ZnSc₄C₂Sb in No. 187
functional: r²SCAN
number of electrons in occupied 3d states per Sc atom: 1.8
number of electrons in occupied 3d states per Zn atom: 10
occupied Zn 3d band centre relative to EF: -7.25 eV
number of electrons in occupied 2p states per C atom: 3.5
occupied C 2p band centre relative to EF: -2.30 eV
number of electrons in occupied 5s states per Sb atom: 1.7

CeK₃P₂ in No. 72
functional: r2SCAN+rVV10 shifted to the HSE06 gap
refractive index n (λ → ∞): 2.23
electronic dielectric constant: 4.96
index of refraction at 589 nm: 2.47
birefringence Δn at long wavelengths: 0.210
Δn at 589 nm: 0.371
direct-transition absorption onset at α = 1 × 10⁴ cm⁻¹: 2.00 eV

Mg2TaWO6 in R3
functional: r2SCAN+U
elastic shear modulus: 88.4 GPa
Young's modulus E: 229 GPa
Poisson's ratio σ: 0.29
ρ: 7.60 g cm⁻³
inverse volume compressibility: 185 GPa
universal elastic anisotropy (AU): 0.42

GaSrTeO₆ in No. 163
functional: r²SCAN
N_4d(EF) of Sr in states/(eV·Sr atom): 0.073
N_4s(EF) of Ga in states/(eV·Ga atom): 0.00
N_4p(EF) of Ga in states/(eV·Ga atom): 0.010
N_5s(EF) of Te in states/(eV·Te atom): 0.001
N_5p(EF) of Te in states/(eV·Te atom): 0.004
N_2p(EF) of O in states/(eV·O atom): 1.25

Tl3Tm2BiSe6 in C2/m
functional: r2SCAN+rVV10
remark: 4f levels left out
convex hull distance ΔE_hull: 2 meV atom⁻¹
ρ: 7.98 g cm⁻³
formation energy per atom including spin-orbit coupling: -1.179 eV per atom

CrInZnS₄ in No. 74
functional: r2SCAN shifted to the HSE06 gap
calculated onset–gap separation (E_onset − E_gap): 0.47 eV
direct-transition absorption onset at α = 10 × 10⁴ cm⁻¹: 3.15 eV
α_direct at λ = 589 nm: 0.00 per μm
η_max of an ideal 0.5 μm thick solar cell (direct transitions only): 5.8 %

potassium tricyanomethanide in No. 2
functional: r²SCAN
hole effective mass along [100]: 7.2 m_0
effective mass of holes at 14° to the b-axis: 29 m_0

Ba4Zn3Ga in Pmm2
functional: r²SCAN
imaginary part of the interband dielectric function at 3 eV: 6.3
imaginary part of the interband dielectric function at 5 eV: 2.8

CdBaSbCl in No. 129
functional: r2SCAN+rVV10
formation enthalpy: -1.55 eV per atom

SnMn₇N₂ in No. 123
functional: r²SCAN
lightness (L*): 73
CIELAB red-green coordinate a*: 2
CIELAB b*: 3
chroma C*: 4

MnZr₂ in No. 12
functional: r²SCAN
DOS at the Fermi level: 0.92 per eV per atom

sodium germanate in No. 36
functional: HSE06
calculated Eg^dir: 5.16 eV
calculated band gap with SOC: 4.92 eV

InZrY₂C in No. 123
functional: r²SCAN
average Y Bader charge: 1.58 e
average Zr Bader charge: 1.28 e
average In Bader charge: -2.07 e
average C Bader charge: -2.36 e

C₆H₅IO in No. 14
functional: r2SCAN+rVV10
convex hull distance ΔE_hull: 383 meV atom⁻¹
cohesive energy Ec: 4.73 eV per atom
ρ: 2.51 g cm⁻³
formation energy per atom including spin-orbit coupling: 0.058 eV per atom

Zn₄AuAg in No. 12
functional: r²SCAN
C_abs/V of a small sphere in water (400–700 nm): 12 μm²/μm³
C_abs/V of a small sphere in water (700–1350 nm): 2.5 μm²/μm³

strontium dithionate in No. 146
functional: r2SCAN+rVV10
Pugh's ratio B/G: 2.44
longitudinal speed of sound: 2.58 km s⁻¹
transverse wave speed cT: 1.33 km s⁻¹
average speed of sound: 1.49 km s⁻¹
Debye temperature θD: 168 K
minimum phonon thermal conductivity: 0.42 W/m-K